Calculated properties

Q: What does r2SCAN+SOC give for YRhAuCd [Pmmm, No. 47]?
A: The volume is 19 A^3/atom.

Q: What does DFT-HSE06 give for YLuRu₄Ge₂Si₂ [Amm2, No. 38]?
A: The volume is 17 A^3/atom.

Task: estimate the HSE03 result for CaLa2Te3 [P-3m1].
Answer: volume 33 A^3/atom

Task: estimate the PET-OMat-S (machine-learned potential) result for MgY₃N [Pmmm, No. 47].
Answer: volume 24 A^3/atom

Task: estimate the DFT-PBEsol result for LaMo₂C₂ [I4/mmm, No. 139].
Answer: volume 15 A^3/atom

Q: What does r2SCAN+D3(BJ) give for ordered Ga₀.₂Al₀.₈Sb [R3m, No. 160]?
A: The volume is 29 A^3/atom.

Task: estimate the DFT-r2SCAN result for Cs₄AuCuAs₂ [C2/m, No. 12] ([100] axis strained uniaxially by -0.75%).
Answer: volume 36 A^3/atom

Q: What does DFT (LDA) give for ordered Sn₀.₁₂₅Si₀.₈₇₅ [Cmm2, No. 35]?
A: The volume is 23 A^3/atom.

Task: estimate the DFT-r2SCAN result for Al₇AsSb₆ [R3m, No. 160].
Answer: volume 29 A^3/atom

Q: What does rVV10 give for Ag₂TeF₆ [R3̄, No. 148]?
A: The volume is 15 A^3/atom.

Task: estimate the MACE-MPA-0 (machine-learned potential) result for SrAu₂Sn₂ [I4/mmm, No. 139].
Answer: volume 26 A^3/atom

Task: estimate the DFT-PBEsol result for ordered In₀.₅Ga₀.₅P₀.₅As₀.₅ [Pmm2, No. 25].
Answer: volume 24 A^3/atom